Calculated properties

The Mg-Ti pair (Mg_Si–Ti_Si) in β-trisilicon tetranitride (charge -1, C1 symmetry, local vibrational mode: the 2nd highest of 4, mostly of atoms other than the defect's Mg) was studied in PBEsol at r2SCAN's lattice (remark: may lie within the host's longitudinal optical band), where its harmonic wavenumber ν̃ equals 1117 cm⁻¹.

The Sb–vacancy pair (E center) (Sb_Ge–V_Ge) in Ge (germanium) (at the measured lattice, charge -2, spin 1/2, about Cs symmetry, nucleus: Ge with 4 Ge at 2.45 to 2.46 Å, 4.28 Å from the atom with the most spin, mean of 2 alike) was studied in DFT-HSE06 (remark: probably depends on the cell's size; the isotropic part lacks core polarization), where its isotropic ⁷³Ge hyperfine constant equals -3.49 MHz and its b(⁷³Ge) (hyperfine tensor with A∥ = a + 2b) equals -1.16 MHz.

Within r2SCAN ΔSCF, an In atom (neighbours O at 2.08, 2.10, 2.11, 2.13 and 2.16 Å; nearest metal Ga at 2.88 Å) in amorphous In-Ga-Zn oxide (In:Ga:Zn = 2:3:1) (defect-free, quenched sample 8) (remark: not checked against measurements; a learned potential made the glass) is found to have an In 3d chemical shift in binding energy, referenced to the average of all In sites in the defect-free film of -0.29 eV.

Within HSE06-D3(BJ)//r2SCAN+rVV10, the reaction N2H4(g) → NH2* + NH2* (dissociative adsorption; NH2 goes to the N atom and NH2 to the In atom) at two top atoms that face each other across a trough (bare In and bare N) on InN(10-10) clean surface (1.61 nm² cell) (remark: not checked against measurements) is found to have an energy of adsorption before reaction, with negative values for bound states of -1.81 eV and a ΔE_rxn from the separated reactants to the product of -1.80 eV.

The band of the Si-O stretch of O bonded to Ru and Si (mixed with the motion of the slab's own bonds; one mode per cell) at the reacting site after the step O-H* + Ru(EtCp)(dmpd) → O-Ru(dmpd)* + EtCpH (dmpd = 2,4-dimethylpentadienyl) on low-cristobalite SiO2(101) (single-silanol coverage: 4.9 nm⁻²) (1.6 nm² cell) was studied in rev-vdW-DF2 (remark: such values missed their lab check in r2SCAN+rVV10; the product may have lower forms), where its band position (harmonic approximation) equals 1042 cm⁻¹.

Mn solute at the fcc Cu Σ3 (112)[1-10] STGB (substituting for Cu, 6.39 solute atoms per nm²) was studied in r2SCAN + Landauer transport (remark: this method missed its lab check on pure metals' clean boundaries; what a magnetic solute adds depends strongly on the functional; may not be converged), where its impurity-induced excess boundary resistance (resistance × area) equals 0.145 fΩ m², its resistance-area product equals 0.250 fΩ m², its mean electron reflectivity equals 22.0 % and its Landauer–Büttiker conductance per unit area equals 0.8793 ×10¹⁵ S/m².

A Ga atom (bonded to 4 O at 1.85 to 1.91 Å) in a-Ga-Zn-O (cation ratio Ga:Zn = 5:1) (defect-free, quenched sample 6) was studied in r2SCAN with semicore states (remark: such values missed their lab check; a learned potential made the glass), where its quadrupole interaction constant C_Q of the ⁷¹Ga nucleus equals -19.3 MHz.

Within DFT-HSE06, gallium on the aluminum site near the interface of a-Al2O3 on a-InGa3Zn2O8 (2.0 Å into the amorphous Al2O3 from interface 2, at a site bonded to 4 O) (remark: one site in one model) is found to have a M_tot (spin) for charge state +1 of 1 μ_B, a d_min of the Ga atom (bond to O, q = +1) of 1.812 Å, an atomic charge of Ga in the intrinsic atomic orbital basis, charge state +1 of 1.17 e and a Hirshfeld spin population of the most spin-polarized atom, O, charge state +1 of 0.67 μ_B.

O vacancy in amorphous Ta2O5 stack with TiN(001) electrodes and 5.2 extra O per nm² (6.8 Å from the electrode's outer plane at interface 2, in the amorphous Ta2O5, at a site bonded to 2 Ta, 8.6×10¹³ per cm²) was studied in LAK (remark: one site in one model), where its defect charge state q at the Fermi level of the electrode equals 2 e and its number of electrons donated to the metal gate by the defect, Bader partitioning equals 0.61.

Within r2SCAN with a full core hole, an O atom (neighbours Zn at 1.96 Å (which has 4 O), In at 2.03 Å (4 O), In at 2.07 Å (5 O)) in amorphous In-Ga-Zn oxide (In:Ga:Zn = 1:1:2) (defect-free, quenched sample 8, 1 eV broadening, energy scale calibrated to ZnO's measured peak) (remark: such values missed their lab check; a learned potential made the glass) is found to have an onset energy of the oxygen K-edge NEXAFS spectrum at the 0.25 Mb level of 530.75 eV, a center of gravity of the O K-edge absorption from 528 to 548 eV of 538.28 eV, an O K-edge XAS peak position (1st of 3 peaks) of 532.6 eV, an O K-edge XAS peak position (peak 2 of 3) of 538.2 eV and a hν at O K-edge XAS peak 3 of 3 of 545.3 eV.

Within DFT-r2SCAN, an N dangling bond (backed by three Ga) near the interface of Al2O3 on GaN(0001) (1.0 Å into the GaN from interface 2, the N face, (000-1), of GaN against Al2O3, total charge 0, reaction: N• + H2 → N-H + H) (remark: one path at one site in one model; the top is that of the reactants' approach, before the bond breaks; not checked against measurements) is found to have an E_TS relative to neutral DB + H2(g) of 0.48 eV.

An O atom (bonded to 2 Ga and 2 Zn; to 1 Ga and 2 Zn without the defect; 3.99 Å from the defect) at interstitial H (charge +1; as a hydroxyl; nearest metals Ga at 2.5 Å, Zn at 2.6 Å, Ga at 3.2 Å, Zn at 3.3 Å and Ga at 3.3 Å) in a-Ga-Zn-O (cation ratio Ga:Zn = 2:1) was studied in HSE06 on r2SCAN geometries (remark: such values missed their lab check; a learned potential made the glass; includes a lasting rearrangement of the glass), where its C_Q (e²qQ/h) of ¹⁷O equals 3.20 MHz.

Within r2SCAN+rVV10, a single Au adatom on Ir(111) under 1.5% of biaxial tension is found to have a minimum adatom–Ir distance in the ground-state adsorption geometry of 2.68 Å, an adatom height at the lowest-energy site, relative to the outermost atom of the clean surface of 2.13 Å, a q_Bader at the most stable adsorption site of -0.08 e and a Hirshfeld spin moment (absolute value) of the adsorbed atom at its global-minimum adsorption site of 0.00 μ_B.

a freestanding Hf0.5Zr0.5O2 membrane with (112) faces and 8 cation layers, derived from the tetragonal P42/nmc polymorph (indexed on a 3.6 × 3.6 × 5.2 Å cell, Hf and Zr in alternate planes, with 1 × (O replaced by 2 F) on each face per 37 Å² cell) was studied in r2SCAN on r2SCAN+rVV10 geometries (remark: not checked against measurements; it may have no barrier to the lower form; only metastable), where its surface energy γ (mean of both faces, relative to the crystal and free HF and H2O at 0 K) equals 0.29 J m-2, its relative energy (references: monoclinic P21/c bulk, free HF and free H2O, 0 K) equals 197.7 meV per cation and its absolute value of the vacuum-level discontinuity across the film equals 0.22 eV.

The band of the O-H stretch of OH bonded to two Al (one mode per cell) at the reacting site after the step O-H* + RuCp2 → O-Ru(C5H5)* + CpH on hydroxyl-terminated α-Al2O3(0001) (15.3 μ-OH/nm²) (1.4 nm² cell) was studied in DFT-PBEsol (remark: not checked against measurements; the product may have lower forms; rough, from few k-points), where its infrared intensity per cell, sum of the two in-plane polarizations equals 3.3 km/mol.

a parallel bilayer of CdI2-type ZnI2 sliding from AbC AbC to AbC BcA stacking (sites lettered from the bottom, anions in capitals) was studied in r2SCAN+rVV10 (remark: not checked against measurements; rough, as the fitted sliding curve is poor), where its ΔE_slide out of AbC AbC stacking equals 14.83 meV per unit cell, its interlayer sliding barrier per area (AbC AbC start) equals 1.052 meV Å⁻² and its ΔE_slide out of AbC BcA stacking equals 11.79 meV per unit cell.

Ag-doped Σ11 (113)[1-10] symmetric tilt grain boundary in bcc Mo (one solute atom per 0.99 nm²) was studied in DFT-r2SCAN (remark: this method missed its lab check), where its ΔE_seg for the most stable segregation site, bulk Mo substitutional reference (negative = attractive) equals -1.43 eV.

Within DFT-r2SCAN, one added atom of carbon in cubic CoSi2 (cobalt disilicide) [Fm-3m] (having taken the site of one Co, which it pushed off) (remark: not checked against measurements; probably only metastable against splitting into two defects) is found to have a formation energy relative to the most stable C site in the extreme Co-rich limit, where a native defect has zero formation energy of 0.34 eV, a formation energy relative to the most stable C site in the extreme Si-rich limit, where a native defect has zero formation energy of 1.28 eV and a ΔE_f relative to the most stable C site (midpoint chemical potentials) of 0.81 eV.

Within LAK on r2SCAN geometries, an O atom (bonded to 1 In and 3 Ga at 1.87 to 2.31 Å) in a-In-Ga-O (cation ratio In:Ga = 1:2) (defect-free, quenched sample 3) (remark: such values missed their lab check; a learned potential made the glass) is found to have a C_Q (e²qQ/h) of ¹⁷O of -3.04 MHz.

a single Ir adatom at an A step (with a square microfacet) of Re(0001) was studied in transition-state theory on PBEsol with r2SCAN+rVV10's prefactor (remark: the same calculation in r2SCAN+rVV10 missed its lab check on barriers), where its terrace hopping rate per path at 25 °C equals 6.1 s⁻¹, its terrace hopping rate per path at 100 °C equals 1300 s⁻¹, its terrace hopping rate per path at 250 °C equals 620000 s⁻¹ and its terrace hopping rate per path at 400 °C equals 1.9e+07 s⁻¹.

Within DFT-HSE06, the vacancy-H pair (V_Ge–H_i) in zinc-blende SiGe (an ordered alloy, net spin 0 μB at charge -1 and 1 μB at charge -2) (remark: the same atoms are lower as another defect; the spin is unsure; such barriers missed their lab check, and real ones can be far lower) is found to have a classical electron-capture energy barrier from the crossing of the configuration-coordinate curves, initial charge -1 of 0.00 eV, a Marcus barrier height for electron trapping at the defect with charge -1 of 0.00 eV and a ΔE_b for h⁺ capture (Marcus), initial charge state -2 of 1.01 eV.

Within RPBE//r2SCAN+rVV10, the reaction O-H* + Ta(NMe2)5 → O-Ta(NMe2)4* + HNMe2 (first ligand exchange) on hydroxylated monoclinic HfO2(-111) surface with terminal and bridging OH densities of 2.3 and 2.3 nm⁻², respectively (1.31 nm² cell) (remark: r2SCAN+rVV10 missed its lab check on barriers; a barrierless path may exist; the path ends above the lowest product, and the step's own rise may be far lower) is found to have an energetic span of the reaction path, desorption included (largest rise from any state to a later one) of 1.39 eV.

Within LAK on r2SCAN geometries, a Zn atom (bonded to 4 O at 1.94 to 2.18 Å) in a-In-Zn-O (cation ratio In:Zn = 2:1) (defect-free, quenched sample 6) (remark: such values missed their lab check; a learned potential made the glass) is found to have a ⁶⁷Zn quadrupolar coupling constant C_Q of 28.2 MHz.

a single interstitial Ru atom in a-SrTiO3 (charge +2, Fermi level at mid-gap, mean over cells' lowest sites) was studied in HSE06 on r2SCAN geometries (remark: not checked against measurements; a learned potential made the glass), where its incorporation energy relative to an isolated Ru atom equals -4.23 eV.

Within DFT-HSE06, an O vacancy near the interface of SiO2 on polar GaN surfaces (1.1 Å into the amorphous SiO2 from interface 2, the N face, (000-1), of GaN against SiO2, total charge 0, reaction: Si-Si + H2 → Si-H + H-Si) (remark: one path at one site in one model; not checked against measurements) is found to have a ΔE_IS vs. neutral site + H2(g) of 0.04 eV, an energy of the transition state with respect to the neutral site plus free H2 of 2.56 eV and a final-state energy relative to the isolated neutral site and gas-phase H2 of 0.70 eV.

the Si(OSiH3)2(OH)-CH3 + H2O2 reaction in water (Si–C bond oxidation, low-k OSG cluster model) (3 further explicit waters, etchant at 1 mol/L, multistep oxidation) was studied in ωB97M-V/C-PCM//B3LYP-D4 (remark: this method missed its lab check; probably too high, as this functional overestimates saddles with a long O-O bond), where its free energy of the second transition state with respect to the isolated reactants, C–O bond making, Si–C bond breaking, O–O bond breaking and H transfer, 25 °C equals 175.8 kJ/mol.

Within ωB97M-V/SMD//B3LYP-D4 with 12 explicit outer waters plus a DLPNO-CCSD(T) correction found without them, the aqueous-phase conversion of [TiO(OH)4]²⁻ to [TiO(C2H3NO2)(OH)2]²⁻ with uptake of one C2H5NO2 and release of 2 H2O (ligand, in any protonation state: acetohydroxamate) (remark: not checked against measurements, and ωB97M-V/SMD's mean absolute error on binding constants is 2.5 log units) is found to have a logarithm of the equilibrium constant (log_10 K) at 25 °C of 9.6.

gaseous InCl(OiPr) (name: chloro(isopropoxo)indium) was studied in binary-encounter-Bethe (BEB) theory on Hartree-Fock orbitals with an ωB97M-V threshold (remark: this method missed its lab check), where its peak value of the total electron ionisation cross-section Q_ion equals 16.1 Å².

Within r2SCAN+rVV10, the reaction O-SnI3* + H2O → O-SnI2(OH)* + HI (co-reactant's ligand exchange; following O-H* + SnI4 → O-SnI3* + HI; the grafted Sn is bonded to one O and one OH of the surface) on bixbyite In2O3(111) with a bridging hydroxyl coverage of 3.4 OH/nm² (1.78 nm² cell) is found to have a q_Bader of the reacting Sn atom at the TS of 2.03 e, a q_Bader of the reacting I atom at the TS of 0.03 e, a q_Bader of the reacting O atom at the TS of -1.20 e and a q_Bader of the reacting H atom at the TS of -0.01 e.

gaseous GaBr3(NCMe) (name: (acetonitrile)tribromogallium) was studied in binary-encounter-Bethe (BEB) theory on G0W0 levels//ωB97X-D3(BJ) (remark: this method missed its lab check), where its peak value of the total electron ionisation cross-section Q_ion equals 22.2 Å².

Ge/TaC(100) (single adatom, bare surface) was studied in r2SCAN+rVV10 (remark: not checked against measurements), where its E_b of the adatom relative to the free atom (negative = bound) equals -4.157 eV.

A H-on-Sb substitution in tetragonal Al2SbAs [P-4m2] (an ordered alloy) was studied in r2SCAN+rVV10, where its d_min(H–Al), q = 0 equals 1.86 Å and its displacement of H from the lattice site in charge state 0 equals 1.43 Å.